{"compound": "molybdenum disilicide", "space_group": "No. 139", "system": "tin substitutional on silicon", "method": "RPBE", "remark": "not checked against measurements", "formation energy above that of the most favorable Sn site, at the Mo-rich extreme where the formation energy of a native defect falls to zero [eV]": 0.00, "formation energy above that of the most favorable Sn site, at the Si-rich extreme where the formation energy of a native defect falls to zero [eV]": 0.83, "formation energy relative to the most stable Sn site, at the midpoint of the chemical potential range [eV]": 0.00}
{"compound": "the reaction CH2NC(CH3)NC* + O* → CHNC(CH3)NC* + OH* on Co(0001)", "method": "r2SCAN+rVV10//rev-vdW-DF2", "remark": "not checked against measurements", "reaction energy at infinite separation of the adsorbed species [eV]": 0.14}